Calculated properties

Calculations on NiPd2Pt6 (#12) with DFT-r2SCAN yield a magnitude of the spin contribution to the nickel magnetic moment in the presence of SOC of 1.09 Bohr magnetons, a magnitude of the spin contribution to the palladium magnetic moment in the presence of SOC of 0.14 Bohr magnetons, a magnitude of the spin contribution to the platinum magnetic moment in the presence of SOC of 0.22 Bohr magnetons and a total spin moment (SOC included) of 2.57 μB per formula unit.
Calculations on MgPt6Ti5 (#71) with DFT-r2SCAN yield an orbital-resolved DOS at EF for Ti 3d (eV⁻¹ per Ti atom) of 1.04 and an orbital-resolved DOS at EF for Pt 5d (eV⁻¹ per Pt atom) of 0.26.
Calculations on BGeSe4 (#88) with r2SCAN+rVV10 yield an average partial charge on germanium by Bader partitioning of 1.00 e, an average partial charge on boron by Bader partitioning of 0.79 e and an average partial charge on selenium by Bader partitioning of -0.45 e.
Calculations on Mg8NiPt2 (#71) with DFT-r2SCAN yield a real part of the dielectric constant at a wavelength of 633 nm of -9.8 and an imaginary relative permittivity (2nk) at 633 nm of 15.
With r2SCAN+rVV10, we obtain for C6H4CsNO3 (#14) an E_above_hull of 153 meV atom⁻¹, an atomisation energy per atom of 5.26 eV per atom and a crystallographic density Dx of 2.48 g/cm³.
With DFT-HSE06, we obtain for Bi2Sn4Se7 (C2/m) a calculated energy gap including spin-orbit interaction of 0.00 eV.
Calculations on P4S10 (#2) with r2SCAN+rVV10 yield an elastic stiffness constant C24 of -2.2 GPa, an elastic stiffness constant C25 of -0.3 GPa, an elastic stiffness constant C26 of -2.5 GPa, an elastic stiffness constant C34 of 1.3 GPa, an elastic stiffness constant C35 of -0.4 GPa and an elastic stiffness constant C36 of -0.2 GPa.
With DFT-r2SCAN, we obtain for Zr3AuP (Cmcm) a formation energy per atom of -0.9 eV per atom.
With DFT-r2SCAN, we obtain for Al12La2Ni7 (#174) a volume of 15 A^3/atom.
Calculations on Ag5Au7 (#12) with DFT-r2SCAN yield a formation energy per atom of -0.1 eV per atom.
Calculations on FeNi4Cu3 (I4/mmm) with DFT-r2SCAN yield an electronic density of states at the Fermi level N(EF) of 0.60 per eV per atom.
Calculations on Co3Sn4 (#166) with DFT-r2SCAN yield a total magnetic moment per atom of 0.0 μ_B/atom.